Formula & Symmetry & Theory & Result \\
\hline
CaH8Mg3 & Immm, orthorhombic & DFT-PBEsol & lattice constant a 6.354 Å; lattice constant b 6.357 Å; lattice constant c 6.671 Å; density 1.492 g/cm³; mean distance to the nearest neighbour 1.957 Å; shortest distance from H to its first shell of neighbours 1.901 Å \\
GeIn2O7Sn & Cm, monoclinic & DFT-PBEsol & hole mass (harmonic mean over directions) 1.987 m_e \\